rev-vdW-DF2//r2SCAN+rVV10 gives the reaction P2(g) → P2* (adsorption of a growth species) on clean InP(110) (1.47 nm² cell) (remark: not checked against measurements) an adsorption energy (negative if bound) of -1.05 eV.